With r2SCAN molecular dynamics, we obtain for the recoil ejection of HfF from the surface of hydroxylated monoclinic HfO<sub>2</sub>(-111) surface (terminal OH 2.3 nm⁻², bridging OH 2.3 nm⁻²) after OH-to-F substitution of 3.1 nm⁻² (kick along the outward normal to the group HfF as a whole with ligands that it shared with its neighbours, which has 6 Hf-O and 1 F-Hf bonds to the surface and whose Hf lies 2.01 Å below the highest atom, 1.31 nm² cell at 0 K) (remark: not checked against measurements; may be off, as the trajectory didn't conserve energy well) an estimated residual outward kinetic energy of HfFO(OH) after escape, for a recoil energy of 20.18 eV of 0.25 eV.